orthorhombic Fe3Co (Cmmm, No. 65) by PBEsol → lattice parameter a 2.785 Å, unit-cell parameter b 3.963 Å, c-axis lattice parameter 7.931 Å, theoretical density 8.594 g/cm³, mean nearest-neighbour distance 2.415 Å, shortest Fe–neighbor distance in the first coordination shell 2.413 Å